* ordered Ga2S0.5Te2.5 (C2/m): HSE06 (remark: doubtful: this method may have relaxed the cell to another structure than the given one) density of states N(E) averaged over approximately EF ± 0.2 eV 0.270 states/eV per atom
* CoNiCl6 (P-31m), +3% uniaxial deformation along [0001]: rev-vdW-DF2 (remark: doubtful: the average over energy may be far from the value at the Fermi level itself, and can even change the other way) density of states N(E) averaged over approximately EF ± 0.2 eV 0.501 states/eV per atom
* TaWRuNi5 (Amm2): HSE06 density of states N(E) averaged over approximately EF ± 0.2 eV 0.330 states/eV per atom
* Zr2V2B3 (C2/m): r²SCAN density of states N(E) averaged over approximately EF ± 0.2 eV 0.577 states/eV per atom